Calculated properties

CuAl2 (copper dialuminide) (I4/mcm), unsupported (101) film with a thickness of 0.75 nm, made, 12 atomic layers thick, terminated on each side by Al 0.34 Å above the next Cu plane before relaxation, ordered top-side N adsorption at 4.3×10¹⁴ atoms/cm², [1-1-1] transport at 300 K by PBEsol on rescaled r2SCAN geometries (remark: not checked against measurements; partly reconstructed from the ideal cut) -> ballistic conductance per unit width for a Fermi level shift of -0.2 eV 5.33 G₀/nm, ballistic conductance per unit width for a Fermi level shift of -0.1 eV 4.70 G₀/nm, ballistic conductance per unit width for a Fermi level shift of +0.1 eV 4.38 G₀/nm, ballistic conductance per unit width for a Fermi level shift of +0.2 eV 4.39 G₀/nm
TaAs (tantalum monoarsenide) (I41md), unsupported (001) film with a thickness of 1.17 nm, made, 8-atomic-layer asymmetric slab, ordered N adsorption on the Ta-terminated top side at 8.4 × 10¹⁴ atoms/cm², 300 K, conduction along the low-conductance in-plane <100> axis by RPBE on rescaled r2SCAN geometries (remark: not checked against measurements) -> ballistic conductance per unit width for a Fermi level shift of -0.2 eV 6.64 G₀/nm, ballistic conductance per unit width for a Fermi level shift of -0.1 eV 6.95 G₀/nm, ballistic conductance per unit width for a Fermi level shift of +0.1 eV 3.59 G₀/nm, ballistic conductance per unit width for a Fermi level shift of +0.2 eV 2.72 G₀/nm